Calculations on a surface O atom (bonded to 2 Hf, and to Al of the adsorbate; level with the adsorbate-free surface's top heavy atom) beside intact adsorbed AlMe2(OiPr) on clean monoclinic HfO2(-111) surface (adsorbed at an areal density of 0.76/nm²) with r2SCAN ΔSCF on r2SCAN+rVV10 geometries (remark: its lab check passed, but had no case like this) yield a binding energy Eb of the oxygen 1s level with respect to the vacuum level of the surface without adsorbates (calibrated to one measured line) of 535.35 eV, an O 1s binding energy shift relative to the substrate peak of -0.14 eV, an initial-state contribution to the O 1s core-level shift relative to the substrate peak of -0.61 eV and a relaxation contribution to the O 1s chemical shift with respect to the substrate peak of 0.47 eV.
Calculations on a surface O atom (bonded to Si, and to Zr of the adsorbate; 0.4 Å below the adsorbate-free surface's top heavy atom) beside reacted Zr(OiPr)4 (turned into C12H29O4Zr (with H from the slab, on O)) on α-cristobalite SiO2(101) with 4.9 single silanols per nm² (coverage 0.61 per nm²) with PBEsol ΔSCF on r2SCAN+rVV10 geometries (remark: its lab check passed, but had no case like this; other products may be lower) yield a binding energy Eb of the oxygen 1s level with respect to the vacuum level of the surface without adsorbates (calibrated to one measured line) of 535.74 eV and an O 1s binding energy shift relative to the substrate peak of -2.20 eV.